According to HSE06 hybrid DFT, Ba2MgBi2 (Ibam) has a computed VBM–CBM gap of 1.06 eV.
According to r2SCAN meta-GGA, Ni$_3$MnSe$_4$ (P$\bar{4}$3m, #215) has a computed VBM–CBM gap of 0.00 eV.
At the r2SCAN meta-GGA level, Ti$_4$Zn$_5$Ga$_2$ (P2/m, #10) shows a computed VBM–CBM gap of 0.00 eV.
At the r2SCAN meta-GGA level, CrRh$_8$Pt$_2$ (C2/m, #12) shows a computed VBM–CBM gap of 0.00 eV.
At the HSE06 hybrid DFT level, Ra3CoN3 (P63/m) shows a computed VBM–CBM gap of 0.00 eV.
At the r2SCAN meta-GGA level, LaTeF (P$\bar{6}$m2, #187) shows a computed VBM–CBM gap of 1.06 eV.
At the r2SCAN meta-GGA level, Zr$_3$NiSi$_2$ (Pnma, #62) shows a computed VBM–CBM gap of 0.00 eV.
At the r2SCAN+rVV10 level, C$_{20}$H$_{18}$I$_2$N$_2$O$_6$Pd (P$\bar{1}$, #2) shows a computed VBM–CBM gap of 2.16 eV.
According to HSE06 hybrid DFT, Sr$_3$Ta$_2$MoO$_9$ (P$\bar{3}$m1, #164) has a computed VBM–CBM gap of 0.00 eV.
At the r2SCAN meta-GGA level, MnNiIr6 (P4/mmm) shows a computed VBM–CBM gap of 0.00 eV.
According to r2SCAN meta-GGA, Ba3Au4Al4 (Cmcm) has a computed VBM–CBM gap of 0.00 eV.
At the HSE06 hybrid DFT level, La2PdPtO6 (C2/m) shows a computed VBM–CBM gap of 2.33 eV.
At the HSE06 hybrid DFT level, BaCaBi$_4$O$_8$ (R3m, #160) shows a computed VBM–CBM gap of 2.10 eV.
According to r2SCAN meta-GGA, Ba$_2$Ag$_3$P$_4$ (Ibam, #72) has a computed VBM–CBM gap of 0.00 eV.
According to r2SCAN meta-GGA, AlN (P4$_2$/mnm, #136) has a computed VBM–CBM gap of 4.48 eV. In the lab, AlN (hexagonal, P63mc) shows a band gap of 6.3 eV.
At the HSE06 hybrid DFT level, In$_3$Al$_5$O$_{12}$ (Ia$\bar{3}$d, #230) shows a computed VBM–CBM gap of 4.22 eV.